{"compound": "Rb5PI2", "space_group": "P4/mmm", "system": "at a pressure of 2 GPa", "method": "r2SCAN+D4", "computed energy gap [eV]": 1.38}